## CdSnSb₂ (11-20) (space group R3m), film 9.4 angstroms in thickness
DFT (LDA) results
electron affinity: 4.55 eV

## ordered Ga₀.₂Al₀.₈Sb (100) (space group Imm2), film 6.5 angstroms in thickness
DFT-r2SCAN results
electron affinity: 4.81 eV

## monoclinic ZrO2 (space group P21/c), (001) surface, 7.8 Å film
HSE06@PBE results
electron affinity: 2.56 eV
experiment: ZrO2 (phase not stated): electron affinity = 2.07 eV

## cotunnite-type CaH₂ (100) (space group Pnma), film 8.9 angstroms in thickness
PBE+D3 results
electron affinity: 2.43 eV

## Ga₂Al₂SiO₈ (001) (space group C2/m), film 7.5 angstroms in thickness
PBE0 results
electron affinity: 4.10 eV

## CoCl₂, neutral cobalt-on-chlorine antisite (Co_Cl) in a sheet, 36-atom simulation cell
PW91 results
remark: doubtful
electron affinity: 5.80 eV

## Y₂O₂Te (100) (space group I4/mmm), film 3.9 angstroms in thickness
DFT-HSE06 results
electron affinity: 2.94 eV

## Ge2Si (space group C2/m), (100) surface, 18.0 Å film, hydrogen-capped
HSE06@PBE results
electron affinity: 3.38 eV

## brannerite-type CdV₂O₆ (010), film 5.3 angstroms in thickness
DFT-PBEsol results
electron affinity: 4.91 eV

## CdBiS₂Cl (001) (space group Pnma), film 18.8 angstroms in thickness
DFT-PBEsol results
electron affinity: 4.10 eV

## Na₂CdSnSe₄ (010) (space group C2/m), film 6.0 angstroms in thickness
revPBE results
electron affinity: 3.66 eV

## BiSbSeTe₂ (space group C2/m), nanosheet, 1L nanosheet
DFT (LDA) results
electron affinity: 4.62 eV